According to rev-vdW-DF2, the reaction Rh(EtCp)(CO)2* → Rh(EtCp)(CO)* + CO* on Rh(111) (remark: it probably has a faster way to split) has a Rh-C bond length in the transition state (breaking bond) of 2.46 Å, a magnitude of the imaginary vibrational wavenumber at the saddle point, slab kept rigid of 122 cm^-1, a transition-state net Bader charge of the adsorbate of -0.04 e and a zero-point vibrational energy correction to the forward reaction barrier of -0.03 eV.